[DFT-PBEsol] HfCo4As2 (P4_2/mnm): bulk modulus K = 209 GPa
[SevenNet-0 (machine-learned potential)] Rb2MgHF3 (Immm): lowest q = 0 optical phonon frequency ν_opt (minus sign if imaginary) = 71.51 cm-1